Simulation summary

Task: estimate the GGA-PBE result for cubic PbTiO3 (space group Pm-3m) (started as Pmmm) (remark: doubtful: it includes the strain energy of another functional's geometry).
Answer: E − E(P4mm) 25.97 meV per atom